Simulation summary

InSn₃ (Fm3̄m) was studied in PBE+D3 (remark: doubtful), where its N(E) within ~0.4 eV of E_F equals 0.570 states/eV per atom.
Within revPBE, Mn₆IrPt (P6̄m2) (at a (0001) biaxial strain of +1%) is found to have a N(E) within ~0.4 eV of E_F of 0.922 states/eV per atom.
A neutral H interstitial in cotunnite-type CaH2 (Pnma) (24-atom cell) was studied in rSCAN, where its net magnetic moment of the simulation cell (spin only) equals 1 μB and its maximum atom-resolved spin moment equals 0.088 μB.
A substitutional Au impurity at the Zn site in K₄ZnAs₂ (R3̄m) (on 1 of 4 sublattice sites) was studied in PBE0 (remark: doubtful), where its theoretical maximum gap around the Fermi energy equals 1.311 eV.